Simulation summary

monoclinic Mo4S3Se2Te3 (space group Pm), neutral interstitial O, 24-atom cell, from the pure elements
functional: rVV10
formation enthalpy: 0.45 eV

WMn2Ga (space group P4/mmm), (110) surface, 6.3 Å film
functional: PET-OMat-S (machine-learned potential)
surface formation energy: 2.20 J/m2

trigonal MgZn2S3 (space group P31m), Br atom occupying a S lattice site (next to 4 Zn), 1 in 18
functional: HSE06 hybrid DFT
calculated max. energy gap near EF: 3.516 eV
calculated occupied-unoccupied gap: 0.000 eV

orthorhombic barium indate (space group Pmm2), neutral In-site vacancy (6-fold site), 36-atom cell
functional: r2SCAN meta-GGA
total spin moment per cell: 3 Bohr magnetons
largest atomic spin magnetic moment: 0.596 Bohr magnetons

tetragonal PuIr2Si2 (space group P4/nmm), Ga atom occupying a Si lattice site (4-fold site), 25% Ga
functional: DFT (PBEsol)
remark: not the ground state
unit cell dimension a: 4.077 angstrom
lattice parameter c: 10.05 angstrom
average distance from the impurity site to the 4 nearest atoms: 2.467 angstrom
ΔV/V (per-atom volumes): 1.521 %

Y2C3N6 (space group C2/m)
functional: r2SCAN meta-GGA
unit cell dimension a: 14.30 angstrom
b: 3.779 angstrom
lattice parameter c: 5.220 angstrom

SrGaTaO5 (space group C2/c)
functional: HSE06 hybrid DFT
50th-percentile optical transition energy: 10.91 eV

tetragonal TaPd8(100) (space group I4/mmm), 12.4 Å film
functional: HSE06 hybrid DFT
E_vac − EF: 4.65 eV

tetragonal Ni6In2N (space group P4/mmm), neutral N self-interstitial, 36-atom cell
functional: DFT (PBEsol)
DOS within ~0.4 eV of EF: 0.738 states/eV per atom

Cu2HfP2 (space group C2/m)
functional: vdW-DF3-opt2
DOS within ~0.4 eV of EF: 0.160 states/eV per atom

orthorhombic Cu2In3Ga3P4S4 (space group I222)
functional: AM05
remark: doubtful: it includes the strain energy of another functional's geometry
E_mix (ref. CuIn3P2S2 and CuGa3P2S2, both P-4m2): 6.909 meV per atom

orthorhombic strontium orthogermanate(010) (space group Fddd), 10.4 Å film
functional: r2SCAN meta-GGA
electron affinity: 2.09 eV

tetragonal Ti4FeRh (space group P4/mmm)
functional: DFT (PBEsol)
DOS within ~0.2 eV of EF: 0.814 states/eV per atom

monoclinic Hg4TeSO8 (space group P2), 2D sheet, 1 layer
functional: rev-vdW-DF2
E_form: -0.69 eV atom⁻¹

monoclinic ScIn2Al2N5 (space group Cm)
functional: PET-MAD-S 1.6+D3(BJ) (machine-learned potential)
Voigt–Reuss–Hill shear modulus: 74.33 GPa
isotropic Young's modulus in the Voigt–Reuss–Hill (VRH) scheme: 194.2 GPa
largest normal-mode wavenumber at the simulation cell's Brillouin-zone center: 722.1 cm⁻¹
ν (Hill average): 0.306
longitudinal wave speed cL in a polycrystal: 7.223 km s⁻¹
S-wave velocity of the polycrystalline material: 3.818 km s⁻¹

tetragonal CaMgY2 (space group P4mm), W atom occupying a Ca lattice site, 1 in 8
functional: r2SCAN meta-GGA
DOS within ~0.4 eV of EF: 1.145 states/eV per atom

CaLaRh2 (space group P4/mmm)
functional: r2SCAN meta-GGA
unit cell dimension a: 4.803 angstrom
lattice parameter c: 3.650 angstrom

orthorhombic Fe2NiTe2 (space group Ibam), 2D sheet, 2 layers
functional: r2SCAN+D3(BJ)
E_vac − EF: 4.29 eV

tetragonal MoNi8 (space group I4/mmm), neutral interstitial H, 27-atom cell, Mo-rich
functional: DFT (PBEsol)
formation enthalpy: -0.19 eV

Hf2Al2Si2C5 (space group R3m), Cd substituting for Al (3-fold site), 1 in 8
functional: HISS
DOS within ~0.4 eV of EF: 0.102 states/eV per atom

tetragonal Hf4FeGa (space group P4/mcc)
functional: DFT (PBEsol)
lowest zone-centre optic mode frequency (negative when imaginary): 68.42 cm⁻¹

Ba2Sn3O8 (space group C2/m), (110) surface, 5.7 Å film
functional: HSE12
remark: doubtful: it includes the strain energy of another functional's geometry
surface formation energy: 0.84 J/m2

orthorhombic Al2MnWO8(100) (space group Cmmm), 9.3 Å film
functional: r2SCAN+rVV10
remark: doubtful: the cell isn't fully relaxed
surface formation energy: 2.51 J/m2

NbFe4Rh (space group F-43m), Mn substituting for Nb, 1 in 4
functional: r2SCAN meta-GGA
DOS within ~0.4 eV of EF: 0.768 states/eV per atom
electron spin polarization in an energy window around EF: -48.40 %
total spin moment per cell: 45.4 Bohr magnetons
largest atomic spin magnetic moment: 3.978 Bohr magnetons